Calculated properties

DFT-r2SCAN predicts that paired Co and Si vacancies in CoSi2 (Fm-3m) (remark: not checked against measurements; the vibrations may not be converged with the k-points; the vibrations' electronic state is unsure) has a Vineyard attempt frequency of 13 THz.
DFT-r2SCAN predicts that the Si adatom on Rh/Si-terminated MnP-type RhSi(101) (top atoms shifted to the lowest form found in the cut's own cell) (remark: not checked against measurements; a lower path may exist) has a Vineyard attempt frequency (across [010]) of 3.7 THz and a magnitude of the saddle's imaginary frequency (across [010]) of 3.0 THz.
DFT-r2SCAN predicts that a surface Si vacancy on Si-terminated IrSi(011) (MnP structure) (ideal cut, lowest-energy termination) (remark: not checked against measurements; the perfect crystal would probably distort at 0 K; the crystal distorts easily, so it may depend on the cell) has a Vineyard attempt frequency (across [100]) of 4.6 THz and a magnitude of the saddle's imaginary frequency (across [100]) of 2.5 THz.
DFT-r2SCAN gives the Al surface vacancy at the fcc Al (110) surface (ideal cut) (remark: not checked against measurements; this ideal face wouldn't be stable in equilibrium) a Vineyard attempt frequency (along [-110]) of 24 THz and a magnitude of the saddle's imaginary frequency (along [-110]) of 2.4 THz.
DFT-r2SCAN gives interstitial Pd (Pd_{i}) in Pd2Si (P-62m) (remark: not checked against measurements; the vibrations may not be converged with the k-points; the crystal distorts easily, so it may depend on the cell; may be far off, as the crystal is nearly unstable; an unusually small prefactor, for which the harmonic approximation is untested) a Vineyard attempt frequency (along c) of 0.00078 THz.
DFT-r2SCAN gives the Zr adatom on Si/Zr-terminated C49 ZrSi2(001) (ideal cut) (remark: not checked against measurements; its lowest form is Zr on Si's site plus Si adatom; a lower path may exist; uses lower magnetic states in which it wasn't relaxed; this ideal face wouldn't be stable in equilibrium) a Vineyard attempt frequency (across [100]) of 10 THz and a magnitude of the saddle's imaginary frequency (across [100]) of 2.3 THz.
DFT-r2SCAN gives the Al adatom on Al/Ni-terminated D513 Ni2Al3(01-11) (ideal cut, lowest-energy termination) (remark: not checked against measurements; this ideal face wouldn't be stable in equilibrium) a Vineyard attempt frequency (along [100]) of 4.3 THz and a magnitude of the saddle's imaginary frequency (along [100]) of 3.4 THz.
DFT-r2SCAN gives the Ta adatom on the Si-terminated Ta2Si(211) surface (CuAl2 structure) (ideal cut) (remark: not checked against measurements; its lowest form is Ta on Si's site plus Si adatom; may include the magnetism of the slab's underside; another, rearranged cut of this plane is lower; this ideal face wouldn't be stable in equilibrium) a Vineyard attempt frequency (across [-111]) of 41 THz and a magnitude of the saddle's imaginary frequency (across [-111]) of 2.4 THz.